First-principles data

[PBEsol] ZnCN2 (space group I-42d), -0.5% uniaxial strain along [110]: static dielectric constant = 6.9